HSE06 gives BiNbO₄ in Cmc2₁ (-0.75% biaxial strain parallel to (001)) a longest distance from O to its first shell of neighbours of 2.302 Å and a strain normal to the (001) plane of 0.630 %. HSE06 predicts that MgBi₂O₄ in C2/m (at p = 3 GPa) has a longest distance from O to its first shell of neighbours of 2.325 Å and a change in volume of -5.569 %. r2SCAN predicts that Bi₂GeO₅ in Cmc2₁ has a longest distance from O to its first shell of neighbours of 2.781 Å. HSE06+D3 gives beta-TeO2 in Pbca a longest distance from O to its first shell of neighbours of 2.124 Å. HSE06 predicts that orthorhombic CaZrO3 in Pnma has a longest distance from O to its first shell of neighbours of 2.455 Å. r2SCAN predicts that brookite TiO₂ ([100] axis strained uniaxially by +1.5%) has a longest distance from O to its first shell of neighbours of 2.045 Å and a mean transverse strain of -0.504 %. HSE06 gives Sr5CaO6 in C2/m (-1% biaxial strain in the (010) plane) a longest distance from O to its first shell of neighbours of 2.624 Å and a strain normal to the (010) plane of 0.642 %. HSE06 predicts that Gd2S3-type Y₂O₃ (at p = 5 GPa) has a longest distance from O to its first shell of neighbours of 2.611 Å and a change in volume of -3.028 %. PBEsol gives TiWO₅ in Pmc2₁ a longest distance from O to its first shell of neighbours of 1.880 Å. r2SCAN+D3(BJ) predicts that C₃H₆N₁₀O₃ in P1 (at p = 6 GPa) (remark: doubtful) has a longest distance from O to its first shell of neighbours of 1.265 Å. r2SCAN gives Sr₂TeSeV₄O₁₆ in C2/m (at p = 3 GPa) a longest distance from O to its first shell of neighbours of 1.754 Å and a change in volume of -6.576 %. HSE06+D3 predicts that C2H8ClN5O in P-1 (at 6 GPa) has a longest distance from O to its first shell of neighbours of 0.981 Å and a change in volume of -18.73 %. HSE06+D3 predicts that C₆H₄F₈N₂O₆ in P1̄ ([100] axis strained uniaxially by -1.5%) has a longest distance from O to its first shell of neighbours of 1.424 Å. HSE06+D3 gives SO₂ in P2₁ (at p = 1.5 GPa) a longest distance from O to its first shell of neighbours of 1.424 Å and a change in volume of -14.64 %. HSE06+D3 gives C7H3ClN2O2 in P-1 (+0.8% uniaxial strain along [010]) a longest distance from O to its first shell of neighbours of 1.221 Å. HSE06 gives beta-Li₃TaO₄ ([001] axis strained uniaxially by +2%) a longest distance from O to its first shell of neighbours of 2.271 Å and a mean transverse strain of -0.611 %. r2SCAN gives orthorhombic Ba₂In₂O₅ (+1% biaxial strain parallel to (001)) a longest distance from O to its first shell of neighbours of 2.348 Å and a strain normal to the (001) plane of -0.824 %. HSE06+D3 predicts that C₉H₁₁ClN₂O in P1̄ (at p = 0.5 GPa) has a longest distance from O to its first shell of neighbours of 0.980 Å and a change in volume of -3.833 %. r2SCAN+D3(BJ) gives C5H4N2O2 in P21/m (at 1 GPa) a longest distance from O to its first shell of neighbours of 1.221 Å and a change in volume of -5.396 %. rVV10 predicts that C₅H₁₆N₂O₁₀P₂ in P1̄ (at p = 0.5 GPa) has a longest distance from O to its first shell of neighbours of 1.706 Å and a change in volume of -1.763 %. HSE06+D3 gives C₄H₄O₂ in P1̄ (at p = 2 GPa) a longest distance from O to its first shell of neighbours of 1.237 Å and a change in volume of -11.91 %. r2SCAN+rVV10 predicts that MoOBr₂ in C2/m (at p = 4 GPa) has a longest distance from O to its first shell of neighbours of 1.873 Å and a change in volume of -8.379 %. r2SCAN predicts that CaIn₂SiO₆ in Cc (at p = 2 GPa) has a longest distance from O to its first shell of neighbours of 2.525 Å and a change in volume of -1.976 %. r2SCAN predicts that CaCdCu₄O₆ in Pmm2 (+1% biaxial strain parallel to (001)) has a longest distance from O to its first shell of neighbours of 2.040 Å and a strain normal to the (001) plane of -1.288 %. r2SCAN predicts that RuIrO₄ in Pmn2₁ (+1.2% biaxial strain parallel to (001)) has a longest distance from O to its first shell of neighbours of 2.008 Å and a strain normal to the (001) plane of -1.752 %. r2SCAN gives HfSnO₄ in Pmn2₁ a longest distance from O to its first shell of neighbours of 2.086 Å. r2SCAN+D3(BJ) gives C6H11NO2 in P-1 (+1% uniaxial strain along [010]) a longest distance from O to its first shell of neighbours of 1.267 Å. HSE06 predicts that La₂TaNbO₈ in C2 (+1.6% biaxial strain parallel to (100)) has a longest distance from O to its first shell of neighbours of 1.913 Å. r2SCAN gives weberite-type La₃NbO₇ in Pnma (-1.2% biaxial strain parallel to (100)) a longest distance from O to its first shell of neighbours of 2.447 Å and a strain normal to the (100) plane of 0.966 %. r2SCAN+rVV10 predicts that beta-PbO (+1.2% biaxial strain parallel to (100)) has a longest distance from O to its first shell of neighbours of 2.493 Å and a strain normal to the (100) plane of -0.598 %. PBEsol gives ZrO₂ in Pnma (at p = 3 GPa) a longest distance from O to its first shell of neighbours of 2.111 Å and a change in volume of -2.382 %. r2SCAN+rVV10 gives SnO in Pca2₁ ([100] axis strained uniaxially by +3%) a longest distance from O to its first shell of neighbours of 2.129 Å and a mean transverse strain of -0.189 %.